Calculations on BaRh$_{2}$GaAs in No. 107 ((100) biaxial strain, ε$_{∥}$ = +1%, ε$_{⊥}$ = 0) with DFT (r2SCAN) yield a lowest zone-center optical phonon frequency (negative if imaginary) of 83.57 cm⁻¹.

With DFT (PBEsol), we obtain for Mn$_{5}$As in No. 65 (remark: doubtful) a lowest zone-center optical phonon frequency (negative if imaginary) of 152.1 cm⁻¹.

Calculations on HgZn$_{3}$S$_{2}$Se$_{2}$ in No. 6 with PET-MAD-S 1.6 (machine-learned potential) yield a lowest zone-center optical phonon frequency (negative if imaginary) of 31.01 cm⁻¹.

With BEEF-vdW, we obtain for Al$_{2}$ScPd$_{3}$ in No. 123 a lowest zone-center optical phonon frequency (negative if imaginary) of 80.70 cm⁻¹.